Simulation summary

Task: estimate the DFT-PBE result for Rb2Te in I4/mmm.
Answer: formation energy per atom -0.88 eV atom⁻¹

Task: estimate the DFT-PBE result for rhombohedral GaNb$_3$Ti$_4$ in No. 166.
Answer: volumetric mass density 6.56 g/cm³, E$_{coh}$ 5.67 eV atom⁻¹ and total density of states (TDOS) at E$_F$ 1.52 per eV per atom

Q: What does PBEsol+U+V give for tetragonal Li$_4$O$_4$Rh in No. 132 (element: Rh)?
A: The average Hubbard interaction ⟨U⟩ by the linear-response (LR) method is 5.06 eV, the average metal–ligand intersite Hubbard V from linear response is 1.38 eV and the d character of the VBM (PBEsol+U+V) is 7 %.

Task: estimate the DFT (r2SCAN) result for rhombohedral F$_3$LiMn in No. 161.
Answer: volumetric mass density 3.62 g/cm³, energy relative to competing phases 16 meV/atom and E$_{coh}$ 4.48 eV atom⁻¹

Q: What does DFT (r2SCAN) give for FrBa2NpO6 in P21 (no spin)?
A: The volumetric mass density is 7.23 g/cm³.

Q: What does an independent-particle absorption spectrum (r2SCAN, shifted to HSE06's gap) give for Li2(IO3)2(O2) in P1 (gap: HSE06, wavelength: 589, thickness: 500)?
A: The computed optical absorption edge minus bandgap is 0.05 eV, the spread in the absorption edge across light polarizations is 0.02 eV, the abs. coeff. (589 nm) is 0.00 per μm, the maximum theoretical power conversion efficiency (PCE) of a solar absorber layer 500 nm thick is 0.1 % and the Abbe number (ν$_d$) is 27.2.

Task: estimate the DFT (r2SCAN) result for monoclinic AuC$_3$MgN$_3$ in No. 11.
Answer: formation energy per atom 0.01 eV atom⁻¹

Task: estimate the DFT (r2SCAN) result for hexagonal NiPV in No. 189.
Answer: computed energy band gap 0.00 eV

Q: What does r2SCAN+D4 give for monoclinic Cl$_4$H$_4$NP in No. 12?
A: The computed minimum direct band gap is 4.53 eV.

Task: estimate the DFT-PBE result for cubic Al$_6$Ga$_7$U$_4$ in No. 229.
Answer: magnetic moment per atom 0.00 μ_B/atom

Q: What does DFT (r2SCAN) give for orthorhombic AgNa$_2$O$_2$ in No. 71?
A: The volume per atom is 14.7 Å3/atom.

Task: estimate the HSEsol result for tetragonal As$_4$GeMg$_2$Si in No. 82.
Answer: volume per atom 23.6 Å3/atom